Computed values

Tetrakis(dimethylamido)hafnium adsorbed on a full inhibitor layer of (3-aminopropyl)triethoxysilane (bound by APTES + H* → SiC7H18NO2* + C2H6O; 1.7 per nm²) on OH-terminated amorphous HfO2 (6.7 OH nm⁻²) (1.19 nm² supercell) was studied in transition-state theory on r2SCAN+rVV10 (remark: not checked against measurements; one patch of a glass that a learned potential made; with estimated vibrations), where its Ea(molecular desorption, 250 °C) in the Arrhenius rate law equals 0.81 eV, its base-10 logarithm of the Arrhenius A factor for non-dissociative desorption in s⁻¹ at 250 °C equals 19.1, its log10(k_des/s⁻¹) for molecular desorption at 150 °C equals 9.4, its log10(k_des/s⁻¹) for molecular desorption at 250 °C equals 11.3 and its log10(k_des/s⁻¹) for molecular desorption at 350 °C equals 12.5.
The reaction N-H* + RuCp2 → N-Ru(C5H5)* + CpH (RuCp2 = bis(cyclopentadienyl)ruthenium) on amorphous Si3N4 with 4.3 F and 4.3 NH per nm² (1.16 nm² cell, gas at 10 Pa) was studied in transition-state theory on HSE06-D3(BJ)//r2SCAN+rVV10 (remark: not checked against measurements; its edge-sharing tetrahedra may be unusually reactive; one patch of a glass that a learned potential made; the slab has a lower form), where its Arrhenius activation energy for product desorption into the gas phase at 250 °C equals 1.57 eV and its log10 of the desorption rate constant of the gaseous product in s⁻¹ at 250 °C equals 4.0.
Within transition-state theory on rev-vdW-DF2//r2SCAN+rVV10, H2O adsorbed on a full inhibitor layer of benzenethiol (bound by PhSH → C6H5S* + ½ H2; 1.9 per nm²) on bare Ru(0001) (1.57 nm² cell, gas at 10 Pa) (remark: r2SCAN+rVV10 missed its lab check on layers' densities and losses) is found to have a log10 of the fractional coverage of physisorbed or chemisorbed intact molecules in equilibrium with the gas at 250 °C, not counting reactions of -7.5.
Within transition-state theory on rev-vdW-DF2//r2SCAN+rVV10, the reaction [C4H7O2]* + Ru(tmm)(CO)3 → [C4H7O2]Ru(tmm)(CO)2* + CO (Ru(tmm)(CO)3 = tricarbonyl(trimethylenemethane)ruthenium) at a full inhibitor layer of butanoic acid (bound by nPrCOOH → C4H7O2* + ½ H2; 6.1 per nm²), less one molecule per cell, on clean Cu(111) surface (surface cell area 1.48 nm², p = 10 Pa) (remark: not checked against measurements; an unconfirmed saddle; with estimated vibrations) is found to have an Arrhenius activation energy of the reaction from the adsorbed state at 250 °C of 2.43 eV, a log10(k/s⁻¹) from the adsorbed state at 250 °C of -10.9, a log10 of the rate constant of the reverse reaction in s⁻¹ at 250 °C of 6.1 and a base-10 logarithm of the reactive sticking coefficient, 250 °C of -26.4.
Within ωB97M-V//r2SCAN+rVV10, the reaction MoOCl3* + H2 → MoHOCl2* + HCl on amorphous Ta2O5 with 4.7 OH per square nanometre, following O-H* + MoOCl4 → O-MoOCl3* + HCl (1.27 nm² supercell) (remark: not checked against measurements; a lower path may exist; one patch of a glass that a learned potential made; the precursor's own reaction is doubtful; the slab has a lower form) is found to have a ΔE‡ (from the adsorbed state) of 1.14 eV and a transition-state energy relative to the separated reactants of 1.05 eV.
Within r2SCAN+rVV10, the reaction MoF6 → MoF5* + F* at a full inhibitor layer of butanal (bound by butanal → C4H7O* + ½ H2; 5.9 per nm²), less one molecule per cell, on clean Mo(110) surface (1.54 nm² supercell) (remark: other bonds change too; the inhibitors move aside, over an unknown barrier) is found to have a partial charge of the reacting F atom at the transition state from Bader analysis of -0.74 e.
Within r2SCAN+rVV10, the reaction [C6H6O3P]* + Ru(tmm)(CO)3 → [C6H6O3P]Ru(tmm)(CO)2* + CO (Ru(tmm)(CO)3 = tricarbonyl(trimethylenemethane)ruthenium) at a full inhibitor layer of phenylphosphonic acid (bound by PhPO3H2 + OH* → PC6H6O3* + H2O; 3.4 per nm²), less one molecule per cell, on OH-terminated amorphous SiO2 (4.1 OH nm⁻²) (1.45 nm² supercell) (remark: not checked against measurements; one patch of a glass that a learned potential made; the slab has a lower form) is found to have an energy of the adsorbed products relative to the separated reactants of 0.39 eV and a ΔE, separated reactants → separated products of 0.55 eV.
The reaction MoCl5 → MoCl4* + Cl* at a full inhibitor layer of FC6H4NH2 (bound by FC6H4NH2 + OH* → C6H5NF* + H2O; 3.6 per nm²), less one molecule per cell, on OH-terminated amorphous Al2O3 (7.2 OH nm⁻²) (surface cell area 1.11 nm², p = 10 Pa) was studied in transition-state theory on HSE06-D3(BJ)//r2SCAN+rVV10 (remark: not checked against measurements; an unconfirmed saddle; one patch of a glass that a learned potential made; the slab has a lower form; with estimated vibrations), where its log10(k/s⁻¹) from the adsorbed state at 400 °C equals 7.0.
The reaction Ru(EtCp)2 → C14H17Ru* + H* (by C-H scission, on the surface's metal atoms; Ru(EtCp)2 = bis(ethylcyclopentadienyl)ruthenium) at a full inhibitor layer of octylphosphonic acid (bound by OctPO3H2 → PC8H18O3* + ½ H2; 5.0 per nm²) on bare TiN(100) slab (1.78 nm² supercell) was studied in optB88-vdW//r2SCAN+rVV10 (remark: not checked against measurements; from a constrained structure, not a true saddle), where its transition-state energy relative to the separated reactants equals 2.76 eV and its ETS(inhibited) − ETS(uninhibited), each at its best site equals 2.55 eV.
The reaction [C4H9S]* + WF6 → F* + [C4H9S]WF5* at a full inhibitor layer of butanethiol (bound by BuSH → C4H9S* + ½ H2; 6.1 per nm²), less one molecule per cell, on clean W(110) surface (1.48 nm² supercell) was studied in rev-vdW-DF2//r2SCAN+rVV10 (remark: not checked against measurements; the reference layer relaxed to a lower form), where its energy of the adsorbed products relative to the separated reactants equals -1.19 eV and its ΔE, separated reactants → separated products equals 2.43 eV.
Within ωB97M-V//r2SCAN+rVV10, the reaction [C4H9O3P]H* + HfCl4 → [C4H9O3P]HfCl3* + HCl at a full inhibitor layer of butylphosphonic acid (bound by BuPO3H2 + OH* → PC4H10O3* + H2O; 1.4 per nm²) on amorphous WO3 with an OH density of 4.1 nm⁻², as a model of native W oxide (1.46 nm² supercell) (remark: not checked against measurements; one patch of a glass that a learned potential made) is found to have a ΔE, separated reactants → separated products of -0.89 eV.
The reaction [C2H3O2]* + MoCl5 → Cl* + [C2H3O2]MoCl4* at a full inhibitor layer of acetic acid (bound by AcOH + OH* → C2H3O2* + H2O; 4.1 per nm²), less one molecule per cell, on amorphous MoO3, OH coverage 4.1 nm⁻² (native MoOx model) (surface cell area 1.46 nm², p = 10 Pa) was studied in transition-state theory on optB88-vdW//r2SCAN+rVV10 (remark: not checked against measurements; a structure isn't fully relaxed; an unconfirmed saddle; one patch of a glass that a learned potential made; the product can fall back, so it assumes a further step that takes 1 s; the reference layer relaxed to a lower form; with estimated vibrations), where its log10 of the net rate per site in s⁻¹ at 250 °C, ignoring competing reactions equals -6.3, its log10 of the net rate per site in s⁻¹ at 400 °C, ignoring competing reactions equals -7.9 and its log10 of the net rate per site in s⁻¹ at 550 °C, ignoring competing reactions equals -8.9.
The reaction Ru(tmm)(CO)3 → Ru(tmm)(CO)2* + CO (Ru(tmm)(CO)3 = tricarbonyl(trimethylenemethane)ruthenium) at a full inhibitor layer of aniline (bound by aniline + OH* → C6H6N* + H2O; 3.6 per nm²) on wurtzite-structure (B4) CoO(0001) with 5.7 bridging OH per nm², standing in for the native oxide of cobalt (surface cell area 1.40 nm², p = 10 Pa) was studied in transition-state theory on r2SCAN+rVV10 (remark: not checked against measurements; from a constrained structure, not a true saddle; with estimated vibrations), where its log10 of the net rate per site in s⁻¹ at 150 °C, ignoring competing reactions equals -22.7, its log10 of the net rate per site in s⁻¹ at 250 °C, ignoring competing reactions equals -18.5 and its log10 of the net rate per site in s⁻¹ at 350 °C, ignoring competing reactions equals -15.6.